crystal & space group & method & result \\
\hline
MgZn$_3$Se$_4$ & P$\bar{4}$3m, #215 & LDA & elastic constant C44 35.04 GPa; Poisson's ratio (Hill average) 0.328; longitudinal speed of sound in a polycrystal 4.478 km/s; transverse speed of sound in a polycrystal 2.267 km/s; elastic Debye temperature 268.1 K \\
CoNiCuAl2 & P3m1 & EAM (force field) & elastic constant C44 21.36 GPa; Poisson's ratio (Hill average) 0.405; longitudinal speed of sound in a polycrystal 5.014 km/s; transverse speed of sound in a polycrystal 2.002 km/s; elastic Debye temperature 274.4 K \\
In$_3$Al$_4$P$_7$ & R3m, #160 & PET-OMAD-S (machine-learned potential) & elastic constant C44 30.24 GPa; Poisson's ratio (Hill average) 0.297; Vickers hardness (empirical estimate) 5.269 GPa; longitudinal speed of sound in a polycrystal 5.851 km/s; transverse speed of sound in a polycrystal 3.143 km/s; elastic Debye temperature 370.3 K \\
CaPdSb$_2$O$_6$ & R3, #146 & MACE-MPA-0 (machine-learned potential) & elastic constant C44 9.22 GPa; Poisson's ratio (Hill average) 0.351; longitudinal speed of sound in a polycrystal 3.551 km/s; transverse speed of sound in a polycrystal 1.700 km/s; elastic Debye temperature 229.8 K \\